Task: estimate the r2SCAN with HSE06 band edges result for interstitial W in cubic Y2O3 in Ia-3 (remark: a lower state may be missing; an unsure finite-size correction; a charge may not be stable).
Answer: E<sub>ZPL</sub> (hole capture, initial charge +2) 3.14 eV, reorganization energy for hole capture by the q = +2 defect 0.87 eV, mean energy of the phonons coupled to hole capture by a centre of charge +2 60 meV, lower-bound estimate of the Huang–Rhys parameter S for hole trapping in charge state +2 14.6, crossing-point barrier for nonradiative multiphonon hole capture by the center in charge state +2 1.49 eV and FWHM at 300 K of the luminescence from hole capture by a centre of charge +2 0.59 eV

Q: What does HSE06 give for a tantalum atom occupying an aluminum lattice site in CuAu-ordered GaAlAs<sub>2</sub> (chemically ordered alloy)?
A: The E<sub>ZPL</sub> (electron capture, initial charge +1) is 1.02 eV, the lattice relaxation energy for electron capture by the +1 charge state is 0.11 eV, the vertical emission energy for radiative electron capture by the +1 state is 0.91 eV and the FWHM at 300 K of the luminescence from electron capture by a centre of charge +1 is 0.17 eV.

Q: What does HSE06 give for a copper atom occupying a germanium lattice site in zinc-blende GeSi (remark: this method missed its lab check on levels)?
A: The E<sub>ZPL</sub> (hole capture, initial charge -2) is 0.66 eV, the reorganization energy for hole capture by the q = -2 defect is 0.12 eV, the mean energy of the phonons coupled to hole capture by a centre of charge -2 is 36 meV, the lower-bound estimate of the Huang–Rhys parameter S for hole trapping in charge state -2 is 3.2, the crossing-point barrier for nonradiative multiphonon hole capture by the center in charge state -2 is 0.63 eV and the peak photon energy emitted if hole capture by the -2 charge state is radiative is 0.54 eV.

Q: What does DD-RSH-CAM give for a palladium atom occupying a silicon lattice site in beta-silicon nitride in P6<sub>3</sub>/m, hexagonal?
A: The E<sub>ZPL</sub> (electron capture, initial charge -1) is 3.72 eV, the lattice relaxation energy for electron capture by the -1 charge state is 0.75 eV, the mean phonon energy ħω for electron capture at q = -1 is 100 meV, the Huang–Rhys factor (lower bound) for electron capture in the -1 charge state is 7.5, the classical barrier for electron capture by multiphonon emission at a center of charge -1 is 2.95 eV and the vertical emission energy for radiative electron capture by the -1 state is 2.97 eV.